Simulation summary

compound & space group & case & functional & remark & result \\
\hline
NiCuAl2 & R3m & (11-20) surface, 6.8 Å film & SOGGA & - & DOS near EF (about ±0.2 eV) 0.684 states/eV per atom \\
LaFe2Si & R3m & - & r2SCAN+SOC & - & DOS near EF (about ±0.2 eV) 0.693 states/eV per atom; largest local magnetic moment (spin contribution) 2.140 Bohr magnetons; largest single-atom μ_orb (magnitude) 0.030 Bohr magnetons \\
Zr2PtGe2 & P4/mbm & (100) surface, 9.8-Å-thick slab & BEEF-vdW & - & DOS near EF (about ±0.2 eV) 0.670 states/eV per atom \\
VZnGa2 & I-4m2 & (100) surface, 3.6-Å-thick slab & DFT-r2SCAN & doubtful: the cells may differ in a second way, such as a distortion that only some of them made, so their differences needn't come from the stated change & DOS near EF (about ±0.2 eV) 0.918 states/eV per atom \\
Ba3Pd3Cu & - & film, in (001) orientation,, thickness ≈ 15 Å, indices referred to the ordered cell & optB88-vdW & - & DOS near EF (about ±0.2 eV) 0.327 states/eV per atom \\
Hf6GeAs2 & P-62m & - & DFT-HSE06 & - & DOS near EF (about ±0.2 eV) 0.267 states/eV per atom \\
MoPt2 & Immm & (100) surface, 8.2-Å-thick slab & vdW-DF3-opt1 & - & DOS near EF (about ±0.2 eV) 0.796 states/eV per atom \\
RhCoAl2 & Fm-3m & (110) surface, 8.2-Å-thick slab & WC & - & DOS near EF (about ±0.2 eV) 0.574 states/eV per atom \\
ZrTi2Fe3 & P4/mmm & (110) surface, 6.3-Å-thick slab & DFT-PBEsol & - & DOS near EF (about ±0.2 eV) 1.080 states/eV per atom; spin polarisation near the Fermi level -46.74 %; largest local magnetic moment (spin contribution) 1.424 Bohr magnetons \\
RhPtGe2 & Pmn21 & (010) surface, 5.5-Å-thick slab & DFT-r2SCAN & - & DOS near EF (about ±0.2 eV) 0.597 states/eV per atom \\
W3Mo2Ni & Amm2 & (110) surface, 7.8-Å-thick slab & r2SCAN+rVV10 & - & DOS near EF (about ±0.2 eV) 0.877 states/eV per atom \\
Pt3AgCu8 & - & film, in (001) orientation,, approx. thickness: 13 Å, orientation: {111} (parent cubic basis), substitution: Ni for outermost Cu & DFT-r2SCAN & doubtful: the cells may differ in a second way, such as a distortion that only some of them made, so their differences needn't come from the stated change & DOS near EF (about ±0.2 eV) 0.481 states/eV per atom \\
CoNiW2P4 & P-3m1 & (10-10) surface, 8.6-Å-thick slab & DFT-r2SCAN & - & DOS near EF (about ±0.2 eV) 0.487 states/eV per atom \\
Pt3Pd & P63/mmc & - & v2-sregTM & - & DOS near EF (about ±0.2 eV) 1.815 states/eV per atom \\
TiRuFeAl & F-43m & (110) surface, 8.4-Å-thick slab & DFT-r2SCAN & doubtful & DOS near EF (about ±0.2 eV) 0.578 states/eV per atom; spin polarisation near the Fermi level -32.34 %; largest local magnetic moment (spin contribution) 2.832 Bohr magnetons \\
YNi2Zn & Pmma & - & DFT-PBEsol & - & DOS near EF (about ±0.2 eV) 0.706 states/eV per atom \\
TaCo8 & I4/mmm & (101) surface, 9.6-Å-thick slab & DFT-r2SCAN & - & DOS near EF (about ±0.2 eV) 0.780 states/eV per atom; spin polarisation near the Fermi level -65.71 %; largest local magnetic moment (spin contribution) 1.970 Bohr magnetons \\
Nb4AuAlC2 & P-6m2 & (11-20) surface, 7.8-Å-thick slab & DFT-r2SCAN & - & DOS near EF (about ±0.2 eV) 0.545 states/eV per atom \\
MgY4In3 & I4/mmm & (100) surface, 10.5-Å-thick slab & DFT-HSE06 & - & DOS near EF (about ±0.2 eV) 0.581 states/eV per atom \\
Nb8In & I4/mmm & (110) surface, 13.9-Å-thick slab & DFT-HSE06 & - & DOS near EF (about ±0.2 eV) 0.861 states/eV per atom \\
LaYbO3 & Pnma & (100) surface, 12.0-Å-thick slab & DFT-PBEsol & - & DOS near EF (about ±0.2 eV) 2.523 states/eV per atom \\
Ca2PdCuAl4 & Amm2 & (010) surface, 8.3-Å-thick slab & DFT-r2SCAN & - & DOS near EF (about ±0.2 eV) 0.503 states/eV per atom \\
ScPdP & P-62m & (10-10) surface, 11.3 Å film & DFT-HSE06 & - & DOS near EF (about ±0.2 eV) 0.391 states/eV per atom \\
BaAu4As2 & - & (100) film, about 12 Å thick (on the ordered crystal's own axes), with Cu for the outermost Au & DFT-PBEsol & - & DOS near EF (about ±0.2 eV) 0.386 states/eV per atom \\